At the HSE06 level, O vacancy with added N near the amorphous SiO$_2$/amorphous InGaZnO$_4$ interface (model 2) (0.5 Å from interface 2 on the amorphous SiO$_2$ side) (remark: one site in one model; this method missed its lab check) shows a Fermi contact coupling of 14N at the atom carrying the most spin, charge state 0 of 34.4 MHz.
At the HSE06 level, an O vacancy with added N near the interface of amorphous Al2O3 on amorphous InGaZnO4 (1.6 Å into the amorphous InGaZnO4 from interface 2) (remark: one site in one model; this method missed its lab check) shows a Fermi contact coupling of 14N at the atom carrying the most spin, charge state +4 of 10.3 MHz.
At the HSE06 level, oxygen-vacancy–nitrogen complex near the interface of an amorphous HfO$_2$ film on amorphous InGa$_3$Zn$_2$O$_8$ (0.2 Å from interface 1 on the amorphous HfO$_2$ side) (remark: one site in one model; this method missed its lab check) shows a Fermi contact coupling of 14N at the atom carrying the most spin, charge state +3 of 20.2 MHz.